orthorhombic ordered Mg0.5Zn0.5Se (Pmn21), (100)-oriented surface, 8.2-Å-thick slab by LDA -> electron affinity (EA) 4.00 eV
Sr2Ag2ZrS5 (C2/m), (010) surface, 3.9 Å film by TASK -> electron affinity (EA) 2.01 eV
rhombohedral AgCl (R3m), (11-20)-oriented surface, 6.3-Å-thick slab by HSE06 -> electron affinity (EA) 4.09 eV; vs measured: AgCl (Fm-3m): electron affinity = 3 eV
Pb2CdSe3 (P-3m1), (10-10) surface, 7.3 Å film by mBEEF -> electron affinity (EA) 4.00 eV
tetragonal Ca2AsH (P4/nmm), (100)-oriented surface, 8.7-Å-thick slab by PBEsol -> electron affinity (EA) 1.73 eV
monoclinic Ge5Si (P21/m), (100)-oriented surface, slab thickness 13.8 Å, H-passivated by r2SCAN+SOC -> electron affinity (EA) 3.52 eV
Hf2SnS5Se, Zr substituting for Hf (next to 6 S) in a sheet, 1 in 6 by PBEsol -> electron affinity (EA) 5.50 eV
RbNaCdO2, (001) film, about 7 Å thick (on the ordered crystal's own axes), with Tl for the outermost Rb by LDA -> electron affinity (EA) 2.89 eV
monoclinic ordered Ga0.4Al0.6As (Cm), (010)-oriented surface, 8.0-Å-thick slab by r2SCAN+D3(BJ) -> electron affinity (EA) 4.06 eV
RhAsTe, (001) thin film, thickness t ≈ 12 Å by PBEsol -> electron affinity (EA) 4.70 eV
tetragonal Hg3STe2 (I-4m2), (100)-oriented surface, 6.7-Å-thick slab by PBEsol -> electron affinity (EA) 4.51 eV
Ag2Cu3F8 (C2/m), (110) surface, 15.3 Å film by r2SCAN+rVV10 (remark: doubtful: the cells may differ in a second way, such as a distortion that only some of them made, so their differences needn't come from the stated change) -> electron affinity (EA) 5.79 eV
monoclinic BaTiO3 (C2/c), (001)-oriented surface, 11.9-Å-thick slab by HSE06 -> electron affinity (EA) 1.14 eV; vs measured: BaTiO3 (P4mm): electron affinity = 3.82 eV
rhombohedral TlO3Cl (R3m), (11-20)-oriented surface, 6.0-Å-thick slab by r²SCAN -> electron affinity (EA) 2.06 eV
tetragonal CdO (I4/m), (100)-oriented surface, 9.0-Å-thick slab by vdW-DF3-opt2 -> electron affinity (EA) 5.17 eV
cubic AuBiTe (P213), (001)-oriented surface, 6.9-Å-thick slab by r²SCAN -> electron affinity (EA) 4.32 eV
Na2LiCoH6, (110) thin film, roughly 7 Å in thickness, outermost H sites occupied by F by PBEsol -> electron affinity (EA) 4.21 eV
hexagonal FrZnAs (P-6m2), (11-20)-oriented surface, 8.5-Å-thick slab by r²SCAN -> electron affinity (EA) 1.99 eV
hexagonal KZnP (P-6m2), (11-20)-oriented surface, 12.1-Å-thick slab by r²SCAN -> electron affinity (EA) 2.17 eV
tetragonal ScAgTe2 (P-421m), (001)-oriented surface, 18.2-Å-thick slab by HISS+SOC -> electron affinity (EA) 3.99 eV
MgZnS2 (I-42d), (110) surface, 7.8 Å film by PBEsol -> electron affinity (EA) 3.40 eV
tetragonal LaTaO4 (I41/a), (101)-oriented surface, 14.6-Å-thick slab by r²SCAN -> electron affinity (EA) 0.76 eV
Sr3Bi2 (R-3c), (0001) surface, 10.8 Å film by HSE06 -> electron affinity (EA) 1.80 eV
Rb2NiBr5 (I4mm), (100) surface, 11.1 Å film by r²SCAN -> electron affinity (EA) 5.83 eV